PBEsol predicts that Al₂PbZrO₆ (space group R3) has an onset energy of strong light absorption (abs. coeff. 10/μm) of 3.569 eV, a reflectance at 589 nm of 17.59 %, a refractive index at 589 nm of 2.445, an absorption index k at 589 nm of 0.000, a refractive index at 193 nm of 2.635 and an absorption index k at 193 nm of 1.682.

HSE06 predicts that Mg₂ZnCdO₄ (space group C2/m) has an onset energy of strong light absorption (abs. coeff. 10/μm) of 4.583 eV, a reflectance at 589 nm of 9.764 %, a refractive index at 589 nm of 1.909, an absorption index k at 589 nm of 0.000, a refractive index at 193 nm of 2.114 and an absorption index k at 193 nm of 0.447.

r²SCAN+D3(BJ) gives GaAlO₃ (space group Cmc2₁) an onset energy of strong light absorption (abs. coeff. 10/μm) of 5.038 eV, a reflectance at 589 nm of 9.051 %, a refractive index at 589 nm of 1.861, an absorption index k at 589 nm of 0.000, a refractive index at 193 nm of 2.103 and an absorption index k at 193 nm of 0.296.

TM gives Li₅AgS₄ (space group C2/m) an onset energy of strong light absorption (abs. coeff. 10/μm) of 1.086 eV, a reflectance at 589 nm of 25.94 %, a refractive index at 589 nm of 1.778, an absorption index k at 589 nm of 1.373, a refractive index at 193 nm of 2.159 and an absorption index k at 193 nm of 0.972.

PBEsol gives Li₄SnSiS₆ (space group P1) (+4.5% [100] uniaxial strain) an onset energy of strong light absorption (abs. coeff. 10/μm) of 2.591 eV, a reflectance at 589 nm of 20.16 %, a refractive index at 589 nm of 2.630, an absorption index k at 589 nm of 0.001, a refractive index at 193 nm of 2.154 and an absorption index k at 193 nm of 1.459.

r2SCAN gives bismuth(III) arsenate (BiAsO₄) (space group I4₁/amd) (fixed BiTaO₄ cell) an onset energy of strong light absorption (abs. coeff. 10/μm) of 3.666 eV, a reflectance at 589 nm of 15.05 %, a refractive index at 589 nm of 2.267, an absorption index k at 589 nm of 0.000, a refractive index at 193 nm of 1.863 and an absorption index k at 193 nm of 1.066. As measured, unstrained BiAsO4 (β, I41/a) has a refractive index of 2.2 (at 589 nm, only one index listed).

r2SCAN predicts that HgSb₂SeSCl₂ (space group Cm) has an onset energy of strong light absorption (abs. coeff. 10/μm) of 1.992 eV, a reflectance at 589 nm of 32.23 %, a refractive index at 589 nm of 3.481, an absorption index k at 589 nm of 0.682, a refractive index at 193 nm of 1.104 and an absorption index k at 193 nm of 1.850.

PBEsol predicts that Sr₂BiSbO₆ (space group R3̄) (fixed Ca₂BiSbO₆ cell) has an onset energy of strong light absorption (abs. coeff. 10/μm) of 2.990 eV, a reflectance at 589 nm of 17.81 %, a refractive index at 589 nm of 2.460, an absorption index k at 589 nm of 0.000, a refractive index at 193 nm of 2.219 and an absorption index k at 193 nm of 1.061.